When the Al–vacancy complex (Al(Y)–V(O)) in C-type yttrium(III) oxide (ground-state structure at each charge state q) is calculated with HSE06 (remark: the supercell may bias an open shell's anisotropy; its two charges lie on unlike sites or axes; not checked against measurements), the transition level above the valence band top at a hydrostatic volume change of -1.5% (+1/0) is 4.556 eV, the transition level above the valence band top at a hydrostatic volume change of +1.5% (+1/0) is 4.394 eV, the transition level above the valence band top at -2% biaxial strain in the (001) plane in the most favourable orientation (+1/0) is 4.539 eV, the transition level above the valence band top at +2% biaxial strain in the (001) plane in the most favourable orientation (+1/0) is 4.256 eV, the transition level above the valence band top at -1% strain under uniaxial stress along [110] in the most favourable orientation (+1/0) is 4.484 eV and the transition level above the valence band top at +1% strain under uniaxial stress along [110] in the most favourable orientation (+1/0) is 4.448 eV.